r²SCAN+rVV10 predicts that the (010) surface plane of Ba$_{2}$Ag$_{2}$Sn intermetallic in C2/c, no. 15 has a work function of 2.74 eV. r²SCAN+D4 predicts that Pt$_{5}$Ag$_{7}$ intermetallic in P$\bar{3}$m1, no. 164 has an enthalpy of formation of -0.07 eV/atom. DFT (r2SCAN) gives Ag$_{2}$AsSe$_{3}$ in Imm2, no. 44 a K$_{0}$ of 41 GPa. DFT (r2SCAN) predicts that BeCu$_{2}$SiS$_{4}$(112) surface in I$\bar{4}$2m, no. 121 has a surface energy per unit area of 0.63 J/m2. DFT (r2SCAN) predicts that MnP-type NiSi in Pnma has a degree of cancellation of the positive thermal expansivity contribution by negative-γ phonon modes at T = 300 K (r2SCAN meta-GGA) of 0.00 %, a mean linear thermal expansion coefficient at 300 K within the full quasi-harmonic approximation (r2SCAN) of 9.9 ×10⁻⁶ K⁻¹ and a thermal stress coefficient on Si (CTE from r2SCAN) of 2.26 MPa/K. When NiSi (Pnma) is measured, the linear thermal expansion coefficient is 12 10⁻⁶/K (approximate average for polycrystalline thin film). r²SCAN+rVV10 gives Cu$_{3}$Ag$_{3}$P$_{2}$S$_{8}$ in P1, no. 1 a mean atomic volume of 18.9 Å³/atom. DFT (r2SCAN) predicts that silver orthovanadate(11$\bar{1}$) surface in C2/c, no. 15 has a surface energy per unit area of 0.40 J/m2. DFT (r2SCAN) predicts that the (10$\bar{1}$0) surface plane of yttrium rhodium silicide YRh$_{2}$Si in P6$_{3}$/mmc, no. 194 has a surface energy per unit area of 1.93 J/m2. DFT (r2SCAN) predicts that Rb2AgCrCl6 in P-3m1 has a K$_{0}$ of 13 GPa. r²SCAN+rVV10 gives the barium bismuth oxide BaBi$_{3}$O$_{6}$ in R$\bar{3}$, no. 148 a width of the energy window where the principal components of Re ε differ in sign of 0.78 eV, a CIELAB chroma C*$_{ab}$ of 2, a perceptual lightness L* of 48, a redness (a*) of 1, a b* of -2 and a flat-surface solar absorptance of 79 %. r²SCAN, quasi-harmonic to first order predicts that ordered inverse spinel dimagnesium titanate has an average linear CTE at 300 K (r2SCAN) of 7.7 ×10⁻⁶ K⁻¹, an average linear thermal expansion coefficient from 300 to 1000 K calculated with r2SCAN of 9.6 ×10⁻⁶ K⁻¹, a thermodynamic Gruneisen parameter γ$_{th}$ at T = 300 K from the r2SCAN meta-GGA of 1.27 and a (∂P/∂T)_V at 300 K (r2SCAN) of 3.57 MPa/K. As measured, Mg2TiO4 (Fd-3m) has a linear thermal expansion coefficient of 10.1 10⁻⁶/K (298 to 773 K). G₀W₀@HSE06 with spin-orbit coupling gives ThH2I2 in R-3m a signed inversion gap at the G0W0 level (negative when bands are inverted) of 3.24 eV and an energy margin of the topological classification (G0W0) of 3.24 eV. DFT (r2SCAN) predicts that Zn$_{2}$Cd$_{2}$Te$_{3}$Se(30$\bar{1}$) surface in C2, no. 5 has a surface energy per unit area of 0.30 J/m2. r²SCAN+rVV10 gives UHf4N6 in Cmcm a highest magnetic moment on any atom of 1.73 μB, a magnetization of 0.00 T, an abs((N_↑ − N_↓)/(N_↑ + N_↓)) at E$_{F}$ of 0.00 % and an energetic preference for ferromagnetism over the lowest-lying alternative ordering of -25 meV per magnetic atom. DFT (r2SCAN) predicts that the hafnium vanadium oxide HfVO$_{4}$ in P2/c, no. 13 (temperature: 300) (remark: without scattering by spins) has a largest eigenvalue of κ$_{lat}$ (r2SCAN, phonon BTE, T = 300 K) of 10.12 W/(m K), a mean κ$_{lat}$ at 300 K with no phonon–isotope scattering (r2SCAN phonon BTE) of 8.75 W/(m K), a lattice thermal conductivity κ$_{a}$ at 300 K from r2SCAN BTE calculations of 9.94 W/(m K), a b-axis lattice thermal conductivity at 300 K from the Boltzmann transport equation with r2SCAN of 6.48 W/(m K) and a lattice thermal conductivity along [001] at 300 K obtained by solving the BTE with r2SCAN force constants of 9.68 W/(m K). DFT (r2SCAN) predicts that Sr3In4Pb in Cmcm has a Drude plasma frequency calculated with r2SCAN of 1.76 eV, a r2SCAN square-wire resistivity ρ (w = 8 nm, T = 300 K) of 88.6 μΩ cm, a ρ$_{ph}$(77 K) from Ziman's formula with r2SCAN of 16.38 μΩ cm, a Drude momentum relaxation time at T = 300 K calculated with r²SCAN of 21.0 fs, a r2SCAN phonon-limited TCR at 300 K of 0.342 % per K and a ρ$_{max}$/ρ$_{min}$ over crystal directions in r2SCAN of 3.20. Boltzmann equation in the hybrid HSE06, with Zn's mass set to 30 predicts that Zn$_{2}$GeS$_{4}$ in I$\bar{4}$2m, no. 121 (temperature: 300, mass of: Zn, mass: 30.0) has a wave-like tunneling fraction of κ$_{L}$ at 300 K from the HSE06 Boltzmann transport equation with one element's atomic mass altered of 0.70 %, a proportion of heat-carrying phonon scattering due to 4-phonon interactions at 300 K (Peierls-Boltzmann equation, HSE06 hybrid functional, one element assigned a different mass) of 8.4 %, a MFP above which phonons carry half of the heat at 300 K (HSE06 Boltzmann transport, mass of one element altered) of 119.2 nm, an a-axis lattice thermal conductivity at 300 K (BTE, HSE06, atomic mass of one element modified) of 10.51 W/(m K), a lattice thermal conductivity along the b axis at 300 K from the Boltzmann transport equation in HSE06 with the atomic mass of one element changed of 10.51 W/(m K) and a κ$_{ph}$ parallel to c at 300 K from the Peierls–Boltzmann equation at the HSE06 level, with one element assigned a different mass of 18.93 W/(m K). DFT (r2SCAN) predicts that the cobalt tin sulfide Co$_{3}$Sn$_{2}$S$_{2}$ in R$\bar{3}$m, no. 166 has a K$_{0}$ of 113 GPa. phonons at Γ and the response to a field (r²SCAN+rVV10) gives Sr$_{3}$B$_{2}$N$_{4}$ in Pm$\bar{3}$m, no. 221 a zero-frequency dielectric constant ε(0) given to AMSET of 13.7 and an effective POP energy of 43 meV. Boltzmann equation in r²SCAN+rVV10 predicts that Cd$_{2}$AsI in Pna2$_{1}$, no. 33 has a relative coherence contribution to the lattice thermal conductivity at 300 K (BTE, r2SCAN) of 30.00 %, a ratio of maximum to minimum directional lattice thermal conductivity at 300 K from the Boltzmann transport equation with the r2SCAN functional of 1.31, a r2SCAN BTE phonon thermal conductivity κ$_{ph}$ in the direction of poorest heat conduction at 300 K of 0.39 W/(m K), an average phonon broadening relative to mode frequency at 300 K from the BTE with the r2SCAN functional of 7.80 % and an average lattice thermal conductivity at 300 K (r2SCAN+rVV10) of 0.50 W/(m K). G₀W₀@HSE06 with spin-orbit coupling gives PbBi2Se4 in R-3m (start: HSE06) an energy margin of the topological classification (G0W0) of 0.07 eV and a signed inversion gap at the G0W0 level (negative when bands are inverted) of 0.07 eV. Boltzmann equation in r²SCAN+U gives AgCoF6 in P-1 (remark: without scattering by spins) a r2SCAN+U anisotropy ratio (max/min) of the lattice thermal conductivity at 300 K of 3.31, a lowest directional κ$_{L}$ at 300 K (r²SCAN+U) of 1.71 W/(m K) and a r2SCAN+U BTE lattice thermal conductivity κ$_{lat}$ at 300 K, averaged over x, y and z of 3.86 W/(m K). r²SCAN, for the best-conducting or the mean polarisation predicts that the scandium titanium nitride Sc$_{3}$Ti$_{2}$N$_{4}$ in P$\bar{3}$m1, no. 164 (remark: above a zero of ε1 at 0.54 eV that is too damped to count) has a ħω_p of the lowest plasmon (most conductive polarisation or polarisation average) of 2.46 eV. DFT (r2SCAN) predicts that Sr$_{2}$Ag$_{5}$Ga$_{5}$ intermetallic in Pmmm, no. 47 has a mean atomic volume of 20.3 Å³/atom. DFT (r2SCAN) predicts that the copper indium selenide CuIn$_{2}$Se$_{4}$ in I$\bar{4}$, no. 82 has a √⟨v_F²⟩ of 2.99 10⁵ m/s, an ω$_{p}$ (E ∥ a) of 2.50 eV, a plasma frequency along the b axis of 2.50 eV and a plasma frequency ω$_{p}$ along c of 2.41 eV. r²SCAN+rVV10 gives rutile germanium(IV) oxide in P4$_{2}$/mnm, no. 136 a net spin moment of 0.00 μ_B/atom. a calculation of the electrons' pair interaction (RPA screening on LDA's bands, with Morel-Anderson retardation) predicts that rock-salt scandium monosulphide in Fm$\bar{3}$m, no. 225 has a Coulomb pseudopotential μ* for a phonon energy of 25 meV of 0.10. phonons alone in r²SCAN, at 300 K gives NbVSi4 in P2 an electron λ$_{mfp}$ (300 K, r2SCAN, any SOC correction applied) of 6.3 nm and an intrinsic (phonon-limited) resistivity ρ$_{e}$-ph at T = 300 K (r²SCAN plus SOC correction, if any) of 42.83 μΩ cm. DFT (r2SCAN) gives the silver tin tungsten sulfide Ag$_{6}$SnWS$_{8}$ in F$\bar{4}$3m, no. 216 a net spin moment of 0.00 μ_B/atom. r²SCAN+rVV10 gives the platinum telluride Pt$_{2}$Te$_{3}$ in R$\bar{3}$m, no. 166 an ω$_{p}$ (E ∥ a) of 4.08 eV, a plasma frequency along the b axis of 4.08 eV, a plasma frequency ω$_{p}$ along c of 2.33 eV and a maximum plasma frequency over all directions of 4.08 eV. DFT (r2SCAN) gives the (11$\bar{3}$) surface plane of calcium neodymium tantalum oxide Ca$_{2}$NdTaO$_{6}$ in Pc, no. 7 a surface energy per unit area of 1.27 J/m2. hybrid DFT (HSE06) predicts that CaY2Se2S2 in P2/m (temperature: 300) has a κ$_{L}$ along the highest-κ$_{L}$ direction (BTE, HSE06, 300 K) of 6.75 W/(m K), an orientation-averaged phonon thermal conductivity at 300 K excluding phonon-isotope scattering (BTE with the HSE06 hybrid functional) of 5.29 W/(m K), a 4-phonon scattering normalised by total scattering for heat-transporting modes at 300 K (phonon Boltzmann equation, HSE06 hybrid DFT) of 6.6 %, a cutoff MFP giving half of the total lattice thermal conductivity at 300 K by the BTE with the HSE06 hybrid functional of 26.5 nm, a lattice thermal conductivity κ$_{a}$ at 300 K (Boltzmann transport, HSE06 hybrid functional) of 5.68 W/(m K) and a HSE06 phonon thermal conductivity in the b direction at 300 K from Boltzmann transport theory of 6.75 W/(m K).